Simulation summary

adsorbate-free Cu(111), C atom (bonded to 3 H and O; one of 2 alike) of intact adsorbed SiMe2(OMe)2, θ = 1.14 nm⁻² by r²SCAN ΔSCF on r²SCAN+rVV10 geometries (remark: not checked against measurements) → initial-state part of the C 1s shift (relative to C bonded to 3 H and O in gaseous SiMe2(OMe)2, after adding the adsorbate-free surface's work function) 1.65 eV